| Compound | System | Method | Remark | Result |
|---|---|---|---|---|
| Gd-substituted wurtzite AlN (8.33% cation-site substitution) | film orientation (0001), -1% biaxial strain, single quasi-random Al44Gd4N48 supercell, mono-domain | PBEsol | not checked against measurements | elastic constant C11 343 GPa; elastic constant C12 147 GPa; elastic constant C13 117 GPa; elastic constant C33 329 GPa; elastic constant C44 93 GPa |
| Ga,Ta-codoped polar orthorhombic ZrO2 (Pca2₁) with 3.12% Ga and 3.12% Ta on the cation sites | cell and ions relaxed to zero stress, single Zr30GaTaO64 SQS cell, single-domain state, 1 along the long axis, 3 along P measured from the fluorite phase | LDA | not checked against measurements | elastic constant C11 384 GPa; elastic constant C22 385 GPa; elastic constant C33 374 GPa; elastic constant C23 130 GPa; elastic constant C13 121 GPa; elastic constant C12 155 GPa |
| strontium-doped Hf0.5Zr0.5O2 in the polar Pca2_1 phase, Sr on 3.12% of cation sites with compensating V_O on 1.56% of O sites | (111) thin film under -2% epitaxial strain, equal biaxial, one Zr16Hf15SrO63 SQS supercell, single-domain, Cartesian 1 along the longest lattice vector of the polar cell, 3 along +P with fluorite as the zero of polarization | LDA | not checked against measurements | elastic constant C11 429 GPa; elastic constant C22 387 GPa; elastic constant C33 362 GPa; elastic constant C23 130 GPa; elastic constant C13 146 GPa; elastic constant C12 183 GPa |
| aluminum-doped HfO2 in the polar Pca2_1 phase, Al on 6.25% of cation sites with compensating V_O on 1.56% of O sites | (001) thin film under +1% epitaxial strain, equal biaxial, one Hf30Al2O63 SQS supercell, single-domain, Cartesian 1 along the longest lattice vector of the polar cell, 3 along +P with fluorite as the zero of polarization | PBEsol | not checked against measurements | elastic constant C11 291 GPa; elastic constant C22 367 GPa; elastic constant C33 375 GPa; elastic constant C23 123 GPa; elastic constant C13 91 GPa; elastic constant C12 103 GPa |